## Hf3SnO8 (space group P2/c)
hybrid DFT (HSE06) results
calculated VBM–CBM gap: 5.83 eV

## W₅Ge (space group P4/nmm, tetragonal)
DFT (r2SCAN) results
cell volume per atom: 15.6 Å³/atom

## AlSiO₃ (space group P3̄1m, trigonal)
RPA on RPBE's orbitals, for r²SCAN's lowest face results
E_surf (RPA): 1.56 J/m²

## ZrP₂(201̄) surface (space group C2/m, monoclinic)
DFT (r2SCAN) results
electron work function: 4.16 eV

## Ga₄TeS₃ (space group P6₃/mmc, hexagonal)
hybrid DFT (HSE06) results
calculated VBM–CBM gap: 2.56 eV

## Cs₂TcO₃F₃ (space group Cmc2₁, orthorhombic)
hybrid DFT (HSE06) results
calculated VBM–CBM gap: 4.51 eV

## CaYCuAs₂ (space group P6₃mc, hexagonal)
DFT (r2SCAN) results
total magnetic moment per atom: 0.00 μ_B/atom

## LiSmSi (space group P6̄2m, hexagonal)
vdW-DF-cx results
remark: 4f moments left out
total magnetic moment per atom: 0.00 μ_B/atom

## Ca2ZnAl2Si3 (space group P3m1)
DFT (r2SCAN) results
formation energy from the elements: -0.41 eV per atom

## MgWN2 (space group P63/mmc)
DFT (r2SCAN) results
total magnetic moment per atom: 0.00 μ_B/atom

## Sb₂Se₃ (space group C2/m, monoclinic)
HSE06+D3 results
calculated VBM–CBM gap: 0.70 eV
measured: Sb2Se3 (phase not stated): band gap 1.2 eV (direct, approximate value)

## Ca₃Al₂As₂P₂ (space group C2/c, monoclinic)
DFT (r2SCAN) results
density: 3.08 g/cm3
energy relative to competing phases: -17 meV per atom
E_coh per atom: 4.08 eV per atom

## Zr₂CuZn₂Al (space group C2/m, monoclinic)
DFT (PBEsol) results
calculated VBM–CBM gap: 0.00 eV

## GeO2 (space group C2/c)
DFT (r2SCAN) results
total magnetic moment per atom: 0.00 μ_B/atom

## epsilon-Cu₃Sn (space group Pmmn, orthorhombic)
DFT (r2SCAN) results
total magnetic moment per atom: 0.00 μ_B/atom

## Hf₄Ti₃In₂PbB₆N₂ (space group R3̄m, rhombohedral)
DFT (r2SCAN) results
total magnetic moment per atom: 0.00 μ_B/atom

## Zn₂Al₃Sb₃Te₂ (space group C2, monoclinic)
an optimally tuned hybrid (PBE-based) results
tuned fraction of short-range exact exchange: 28.8 %
spread of the WF selected for tuning: 4.11 Å²

## K7AsS2 (space group Cmcm), (131) surface, against: water
r²SCAN+rVV10 results
ionisation energy I at the semilocal level: 1.88 eV
electron affinity (semilocal DFT): 0.75 eV

## VNiSi (space group Pnma, orthorhombic)
DFT (r2SCAN) results
formation energy from the elements: -0.62 eV per atom

## LuNi₃Cu₂ (space group R3m, rhombohedral)
DFT (r2SCAN) results
incompressibility: 158 GPa

## Mg3ZnS4 (space group P-43m)
DD-r²SCANH with spin-orbit coupling results
DD-r2SCANH minimum direct gap minus fundamental gap: 0.00 eV

## SrAg₄PdAl₄Si₄O₁₈ (space group I4₁/amd, tetragonal)
DFT (r2SCAN) results
density: 3.33 g/cm3
energy relative to competing phases: 194 meV per atom
E_coh per atom: 5.47 eV per atom

## Cu2InGaPb4 (space group Ima2)
DFT (r2SCAN) results
incompressibility: 54 GPa

## Ta8N13 (space group Amm2)
DFT (r2SCAN) results
incompressibility: 250 GPa

## SrCaLaBiO₆ (space group Pc, monoclinic)
DFT (r2SCAN) results
cell volume per atom: 14.9 Å³/atom

## sulvanite-type Cu₃NbTe₄, neutral point defect Va_{Cu}, Cu-rich
r²SCAN+rVV10 results
formation energy: 1.02 eV

## Ba₂TaAs₃ (space group Pnma, orthorhombic), temperature: 300, carriers: electrons, doping: 19
DFT (r2SCAN) results
μe (AMSET, 300 K, second-best axis): 32 cm² V⁻¹ s⁻¹
relative contribution of polar optical phonons to electron scattering in the pure crystal at 300 K: 97 %
inverse electron lifetime due to polar phonons in the impurity-free crystal at 300 K: 72.7 per ps
AMSET carrier mobility at an n-type doping level of 10¹⁹ cm⁻³ and T = 300 K: 56 cm² V⁻¹ s⁻¹
electrical conductivity at an electron concentration of 10¹⁹ cm⁻³ and 300 K (AMSET): 90 S/cm
peak n-type thermoelectric power factor S²σ at 300 K along the most favorable axis, from AMSET: 42.7 μW/(cm K²)

## Mg₇Br₁₂ (space group R3̄, rhombohedral)
r²SCAN+rVV10 results
total magnetic moment per atom: 0.00 μ_B/atom

## Ba₆Ti₄O₁₃(O₂) (space group P4/nmm, tetragonal)
hybrid DFT (HSE06) results
calculated VBM–CBM gap: 3.26 eV

## AlGeAsO₆ (space group P4₂nm, tetragonal)
r²SCAN+rVV10 results
total magnetic moment per atom: 0.00 μ_B/atom

## PtSnTe (space group Pca21)
r²SCAN+rVV10 results
calculated VBM–CBM gap: 0.05 eV

## Cu6GaGe (space group Pmm2), (021) surface
DFT (r2SCAN) results
E_surf: 1.15 J/m²